{"compound": "Ca₂AuCu", "space_group": "P4/mmm, no. 123", "method": "HSE06", "bulk modulus B [GPa]": 41}
{"compound": "Lu₂AsTe", "space_group": "R3̄m, no. 166", "method": "PET-MAD-S 1.6 (machine-learned potential)", "bulk modulus B [GPa]": 78}
{"compound": "NbRu₃RhAl₃", "space_group": "Amm2, no. 38", "method": "PBEsol", "bulk modulus B [GPa]": 232}
{"compound": "BaBiAsO₆", "space_group": "P312, no. 149", "method": "PBEsol", "bulk modulus B [GPa]": 91}
{"compound": "MgTl2Se4", "space_group": "P-42m", "method": "PBEsol", "bulk modulus B [GPa]": 29}
{"compound": "CaMg₃AsSe₂Cl", "space_group": "Immm, no. 71", "method": "PET-OMAD-S (machine-learned potential)", "bulk modulus B [GPa]": 51}
{"compound": "W₂RhCu", "space_group": "I4/mmm, no. 139", "method": "PBEsol", "bulk modulus B [GPa]": 279}
{"compound": "WRu₃Si₂", "space_group": "P4/mmm, no. 123", "method": "PBEsol", "bulk modulus B [GPa]": 301}
{"compound": "Co₄Ni₂Al₃In₃", "space_group": "I4/mmm, no. 139", "method": "PBEsol", "bulk modulus B [GPa]": 163}
{"compound": "TaPd2P2", "space_group": "P-3m1", "method": "PET-OMat-S (machine-learned potential)", "bulk modulus B [GPa]": 167}
{"compound": "HfRhPtIn", "space_group": "I-4m2", "method": "PET-OMat-S (machine-learned potential)", "bulk modulus B [GPa]": 170}
{"compound": "Mg₄AuAl", "space_group": "I422, no. 97", "method": "PBEsol", "bulk modulus B [GPa]": 58}
{"compound": "CoPtNi₂", "space_group": "P4/mmm, no. 123", "method": "HSE06", "remark": "doubtful: it relaxed to a cell whose proportions differ from the given one's by over 8%", "bulk modulus B [GPa]": 165}
{"compound": "HfNbCr₄", "space_group": "F4̄3m, no. 216", "method": "PBEsol", "bulk modulus B [GPa]": 226}
{"compound": "Mo₃Ag", "space_group": "Pm3̄n, no. 223", "method": "EAM (force field)", "bulk modulus B [GPa]": 249}
{"compound": "TlHgRhI6", "space_group": "P312", "method": "revPBE0", "bulk modulus B [GPa]": 12}
{"compound": "Hf₄SSe₇", "space_group": "P3m1, no. 156", "method": "rVV10", "bulk modulus B [GPa]": 36}
{"compound": "Y₂AgGa", "space_group": "Amm2, no. 38", "method": "MACE-MPA-0 (machine-learned potential)", "bulk modulus B [GPa]": 53}
{"compound": "Ta2Cu", "space_group": "Fmmm", "method": "PET-OMat-S (machine-learned potential)", "bulk modulus B [GPa]": 171}
{"compound": "BeInAlSe₄", "space_group": "I4̄, no. 82", "method": "BEEF-vdW", "bulk modulus B [GPa]": 40}
{"compound": "CoNi₃Cu₂Sn₂", "space_group": "Fmmm, no. 69", "method": "MACE-MPA-0 (machine-learned potential)", "bulk modulus B [GPa]": 143}
{"compound": "RbCsSc₂S₄", "space_group": "P6̄m2, no. 187", "method": "PET-OMAD-S (machine-learned potential)", "bulk modulus B [GPa]": 51}
{"compound": "HfV3C4", "space_group": "Pm-3m", "method": "PBEsol", "bulk modulus B [GPa]": 294}
{"compound": "CsRb5Cl2Br4", "space_group": "C2/m", "method": "MACE-MPA-0 (machine-learned potential)", "bulk modulus B [GPa]": 12}
{"compound": "Au₃Ag₃Sn₂", "space_group": "P6̄m2, no. 187", "method": "PBEsol", "bulk modulus B [GPa]": 112}
{"compound": "SrCuLaSe₃", "space_group": "P2₁/m, no. 11", "method": "PBEsol", "bulk modulus B [GPa]": 49}
{"compound": "Zr3C", "space_group": "R-3c", "method": "MACE-MPA-0 (machine-learned potential)", "bulk modulus B [GPa]": 122}
{"compound": "Ag₂MgSiTe₄", "space_group": "I4̄2m, no. 121", "method": "PBEsol", "bulk modulus B [GPa]": 46}
{"compound": "Ag₂LiSb", "space_group": "P6₃/mmc, no. 194", "method": "PET-OMat-S (machine-learned potential)", "bulk modulus B [GPa]": 50}
{"compound": "Sb4SeTe5", "space_group": "C2/m", "method": "rVV10", "bulk modulus B [GPa]": 35}
{"compound": "Zr₄AsC₂S", "space_group": "P6̄m2, no. 187", "method": "PBEsol", "bulk modulus B [GPa]": 177}
{"compound": "BaPdH₆", "space_group": "R3̄m, no. 166", "method": "PBEsol+SOC", "bulk modulus B [GPa]": 33}